Simulation summary

At the PBEsol level, hexagonal-diamond Ge (P63/mmc) (ε_biax = +3.6% in the (10-10) plane) shows a lowest ω_opt(Γ) (< 0 if imaginary) of 55.26 1/cm. At the PBEsol level, ordered W0.5Mo0.5Ge0.5Si1.5 (Cm) (uniaxially strained by +1.5% along [100]) shows an a of 8.673 Å, a length of lattice vector b of 3.214 Å, a c-axis lattice parameter of 6.456 Å, a density ρ of 8.725 g/cm3, a mean nearest-neighbour distance of 2.603 Å and a min. Ge–1NN distance of 2.642 Å. At the PBE level, Zn3SeTe2 (Imm2) shows a polycrystalline transverse sound velocity of 2.104 km s⁻¹ and a Debye temperature ΘD from the average sound velocity of 231.5 K. At the PET-MAD-S 1.6 (machine-learned potential) level, BAlNSb (Pmm2) (P = 3 GPa) shows a cell volume per atom of 14.2 Å^3/atom. At the PBEsol level, TaScBa2O6 (P4/mmm) (uniaxially strained by +0.5% along [100]) shows a c-axis lattice parameter of 8.268 Å, a density ρ of 7.152 g/cm3, a mean nearest-neighbour distance of 2.163 Å, a min. Sc–1NN distance of 2.040 Å, a first-shell Sc bond distance (max.) of 2.187 Å and a mean strain normal to the load axis of -0.110 %. At the SevenNet-l3i5 (machine-learned potential) level, WTiC (P3m1) shows a lowest ω_opt(Γ) (< 0 if imaginary) of 190.3 1/cm. According to optB86b-vdW, AlScO3 (R32) (remark: doubtful: it includes the strain energy of another functional's geometry) has a formation energy of -3.46 eV/atom. According to PBEsol, NiAs-type ScTe (P63/mmc) has a density ρ of 5.813 g/cm3, a mean nearest-neighbour distance of 2.911 Å, an a of 4.061 Å, a c-axis lattice parameter of 6.901 Å and a ⟨d⟩ from the Sc site to its 8 NNs of 3.046 Å. When ScTe (P63/mmc) is measured, the density is 5.65 g/cm³ (hexagonal, 298 K) and a = 4.13, c = 6.749 Å (NiAs type). According to PBEsol, Sn (P63/mmc) (remark: doubtful) has an average DOS within approximately ±0.2 eV of the Fermi level of 0.051 states/eV per atom. At the GFN1-xTB (tight binding) level, ordered Sn0.75Si0.25 (P63mc) shows a cell volume per atom of 30.6 Å^3/atom. At the PBEsol level, ordered SnS0.25Se0.5Te0.25 (Pmm2) (ε_biax = +2% in the (001) plane) shows a strain energy per atom of 6.140 meV/atom and a mean in-plane normal stress in the tension-positive convention of 1.903 GPa. According to r²SCAN, monoclinic WO3 (P21/c) (ε_biax = +2% in the (001) plane) has an average electron effective mass of 0.35 m_e. Measurements on unstrained WO3 (P21/c) find an electron mass of 0.9 m_e (298 K, approximate value).